Computed values

crystal & system & functional & remark & absolute IR intensity A per cell (E-field perpendicular to the surface) [km/mol] \\
\hline
Si(100)-(2×1):H with one H bonded to each Si of every dimer & band of the symmetric Si-C stretch of CH3 bonded to Si (one mode per cell) at the reacting site after the step Si-H* + SiMe3(NMe2) → Si-SiMe3* + HNMe2, 1.2 nm² cell & rev-vdW-DF2 & not checked against measurements; the product may have lower forms & 4.1 \\
(101)-oriented alpha-cristobalite SiO$_2$ with 4.9 Q3 Si-OH surface sites per nm² & band of the rock of CH3 bonded to C (2 modes per cell) at the reacting site after the step O-H* + Ru(EtCp)(dmpd) → O-Ru(EtCp)* + Hdmpd (dmpd = 2,4-dimethylpentadienyl), 1.6 nm² cell & DFT (PBEsol) & not checked against measurements; the product may have lower forms & 4.4 \\